formula	space group	case	theory	defect formation enthalpy ΔH_f [eV]
MgZn₅O₆	P3m1	neutral point defect v_Zn (site 2 of 5), 36-atom supercell, referenced to the pure elements	MACE-MPA-0 (machine-learned potential)	4.44